r2SCAN+U gives trirutile LiNiFeF6 [P42nm, no. 102] a magnetic moment per atom of 0.33 Bohr magnetons per atom.
r2SCAN+rVV10 gives K5AuBi2 [I4/mcm, no. 140] a mean atomic volume of 37.9 Å³ per atom.
DFT-r2SCAN gives Ti16Ge7C6 [P3m1, no. 156] a calculated bandgap of 0.00 eV.
DFT-r2SCAN gives NaTaS2 [P-6m2, no. 187] a magnetic moment per atom of 0.00 Bohr magnetons per atom.
DFT-r2SCAN predicts that K3CrS4 [Fmm2, no. 42] has a site magnetic moment (max.) of 1.11 μB, a magnetisation μ0M of 0.05 T, a spin polarization ratio at the Fermi energy (absolute value) of 100 % and an energy advantage of parallel spin alignment over the best alternative arrangement of 9 meV per magnetic atom.
DFT-HSE06 predicts that YHfNbO6 [Pc, no. 7] has a calculated minimum direct band gap of 4.99 eV.
DFT-PBE predicts that Ni11P2 [C2/m, no. 12] has a ΔHf of -0.24 eV atom⁻¹.
DFT-r2SCAN gives ThCoRuB2 [C2/c, no. 15] a shear modulus of 50 GPa and a Young modulus of 139 GPa.
DFT-PBE gives V2Os [I4/mmm] a ρ of 11.95 g/cm3, an E_hull (compound itself excluded from the hull) of -32 meV per atom, an E_coh of 6.74 eV atom⁻¹ and a N(EF) of 0.66 per eV per atom.
r2SCAN+U+rVV10 gives YNiMnO4 [P21, no. 4] a site magnetic moment (max.) of 3.28 μB, a magnetisation μ0M of 0.31 T and an energy advantage of parallel spin alignment over the best alternative arrangement of -12 meV per magnetic atom.
DFT-r2SCAN gives RbLiF2 [P4/nmm] a calculated minimum direct band gap of 5.86 eV.
DFT-r2SCAN gives NaTlO2 [R-3m, no. 166] a reaction energy for O2 evolution of 3.22 eV per molecule and a first-step weight loss due to O2 release of 6.2 %.
DFT-PBE gives La2CuNiO4 [I4/mmm, no. 139] a ΔHf of -2.11 eV atom⁻¹.
DFT-r2SCAN predicts that NaBa2O(BO3) [C2/c] has a ΔHf of -2.69 eV atom⁻¹.
HSE06+D3 gives BiZnO2Cl [P4mm, no. 99] a calculated bandgap of 3.37 eV.
DFT-r2SCAN predicts that Li3CuI4 [P-43m, no. 215] has a ρ of 3.92 g/cm3, an E_hull (compound itself excluded from the hull) of 18 meV per atom and an E_coh of 2.79 eV atom⁻¹.